Simulation summary

Crystal & Symmetry & Case & Theory & Result \\
\hline
stishovite (SiO$_2$) & - & temperature: 600 & DFT-r2SCAN & lattice thermal conductivity in its best direction at 600 K by the Boltzmann equation in r2SCAN 50.95 W/(m K); mean lattice thermal conductivity with one isotope of each element at 600 K by the Boltzmann equation in r2SCAN 35.12 W/(m K); share of the heat-carrying phonons' scattering that is by four-phonon collisions at 600 K by the Boltzmann equation in r2SCAN 6.0 %; free path beyond which half of the heat is carried at 600 K by the Boltzmann equation in r2SCAN 13.9 nm; lattice thermal conductivity along a at 600 K by the Boltzmann equation in r2SCAN 26.72 W/(m K); lattice thermal conductivity along b at 600 K by the Boltzmann equation in r2SCAN 26.72 W/(m K) \\
BaSi(PO$_4$)$_2$ & C2/m, No. 12 & - & DFT-r2SCAN & lattice thermal conductivity in its best direction at 600 K by the Boltzmann equation in r2SCAN 4.30 W/(m K) \\